| formula | space group | case | functional | remark | width-normalized ballistic conductance [G₀/nm] | conductance per unit cross-section in the ballistic limit [×10¹⁵ S/m²] | ballistic conductance per unit area relative to bulk | σ/σ_bulk (same constant τ) |
|---|---|---|---|---|---|---|---|---|
| W | Im-3m | free-standing 4.94 nm thick (110) film, 22 atomic layers, 300 K, current along [001] | PBEsol + non-self-consistent spin-orbit coupling on rescaled r2SCAN geometries | not checked against measurements | 59.2 | 0.934 | 1.05 | 0.954 |